Simulation summary

crystal & space group & functional & maximum Stoner factor \\
\hline
LiRuGa2 & Fm-3m & linear response in LDA & 0.39 \\